Calculated properties

[WC] Sr2ZnP2 [I4/mmm]: directionally averaged hole effective mass (harmonic mean) = 0.427 m_e